{"compound": "titanium diselenide", "system": "nanosheet", "method": "r2SCAN meta-GGA", "E_vac − EF [eV]": 5.42}
{"compound": "YInNb2S4Se4", "system": "sheet", "method": "PW91", "remark": "doubtful", "E_vac − EF [eV]": 5.55}
{"compound": "Bi2ZrHfICl", "system": "nanosheet", "method": "DFT (PBEsol)", "E_vac − EF [eV]": 4.38}
{"compound": "LaLuTe6", "system": "nanosheet, isotropic in-plane strain of +2.4%", "method": "DFT (PBE)", "E_vac − EF [eV]": 5.41}
{"compound": "ReMoWS6", "system": "nanosheet, uniaxial strain of -2.4% in the sheet plane, transverse to the shortest primitive vector", "method": "DFT (PBEsol)", "E_vac − EF [eV]": 4.08}
{"compound": "SbVSe4", "system": "nanosheet, at the lattice parameters of SbNbSe4", "method": "PBE+rVV10L", "E_vac − EF [eV]": 5.56}
{"compound": "WNbS2Se2", "system": "nanosheet", "method": "DFT (PBEsol)", "remark": "doubtful", "E_vac − EF [eV]": 5.82}
{"compound": "TaHfS2Se2", "system": "nanosheet", "method": "DFT (PBE)", "E_vac − EF [eV]": 4.97}